| Compound | Symmetry | Method | Formation energy per atom [eV atom⁻¹] |
|---|---|---|---|
| Al1 Hf1 Pd6 | Amm2 | PET-MAD-S 1.6 (machine-learned potential) | -0.8 |